Calculations on the band of the bend of OH bonded to Si (mixed with the Si-O stretch of OH bonded to Si; the lower in wavenumber of 2 such; 3 modes per cell) at the reacting site after the step O-H* + HfCl4 → O-HfCl3* + HCl on amorphous SiO2 with 4.1 OH/nm² (slab model with a cell area of 1.5 nm²) with r²SCAN+rVV10 (remark: not checked against measurements; one small patch, and a learned potential made the glass; the product may have lower forms) yield an IR intensity per cell with the field normal to the surface of 35 km/mol.